| compound | space group | functional | remark | bulk over shear modulus | longitudinal sound speed [km/s] | transverse sound speed [km/s] | mean sound speed [km/s] | Debye temperature [K] | minimum lattice thermal conductivity [W/(m K)] |
|---|---|---|---|---|---|---|---|---|---|
| Y₆Ni₂₀P₁₃ | P6̄, hexagonal | r2SCAN | metallic, and in good metals electrons carry most of the heat | 2.09 | 6.39 | 3.45 | 3.85 | 486 | 1.3 |
| Fe2(NH3)10OCl4·8NH3 | P-1 | r²SCAN+U+rVV10 | - | 2.58 | 4.09 | 2.07 | 2.32 | 333 | 1.1 |
| NaIO2F2 | Cmcm | r2SCAN | - | 2.28 | 3.57 | 1.88 | 2.10 | 251 | 0.66 |
| Zr7O8N4 | P1 | r2SCAN | - | 2.43 | 7.54 | 3.89 | 4.35 | 562 | 1.6 |
| VNi₂Al₅ | I4/mmm, tetragonal | r2SCAN | metallic, and in good metals electrons carry most of the heat | 1.61 | 7.47 | 4.35 | 4.83 | 608 | 1.6 |
| alpha-Zn₂P₂O₇ | C2/c, monoclinic | r2SCAN | - | 2.13 | 6.55 | 3.52 | 3.93 | 525 | 1.5 |
| ScZr₂Ir₃ | P4/mmm, tetragonal | r2SCAN | metallic, and in good metals electrons carry most of the heat | 3.69 | 4.51 | 2.01 | 2.27 | 260 | 0.70 |
| BaGa2Al4 | Cmmm | r2SCAN | metallic, and in good metals electrons carry most of the heat | 1.38 | 4.83 | 2.93 | 3.24 | 349 | 0.78 |
| Rh₅Ir₂Pt | I4/mmm, tetragonal | r2SCAN | metallic, and in good metals electrons carry most of the heat | 1.77 | 5.72 | 3.24 | 3.61 | 445 | 1.2 |
| WAlP | I4mm, tetragonal | r2SCAN | metallic, and in good metals electrons carry most of the heat | 1.20 | 6.39 | 4.02 | 4.42 | 547 | 1.4 |
| NaMn5S8 | P1 | r2SCAN | - | 1.72 | 4.38 | 2.51 | 2.78 | 309 | 0.73 |
| Ti2Si | Pnma | r2SCAN | metallic, and in good metals electrons carry most of the heat | 1.75 | 7.44 | 4.23 | 4.71 | 565 | 1.4 |